Formula, Space group, Theory, Remark, Energy of mixing from Na3MnCPO7 and Na3MnCAsO7 in the P21/m structure [meV/atom]
Na6Mn2C2AsPO14, Pm, HSE06, doubtful: it includes the strain energy of another functional's geometry, 1.852